Calculated properties

a Ge dangling bond backed by two Si and one Ge near the interface of SiO₂ on relaxed Si₀.₅Ge₀.₅(001) (0.9 Å into the Si0.5Ge0.5 from interface 1, total charge 0, reaction: Ge• + H2S → Ge-SH + H) was studied in DFT-r2SCAN (remark: one path at one site in one model; the released atom ends up bonded, not free; the top is that of the reactants' approach, before the bond breaks; r2SCAN's zero-point terms may not suit the hybrids; not checked against measurements), where its energy of the transition state with respect to the neutral dangling bond plus free H₂S equals 0.95 eV.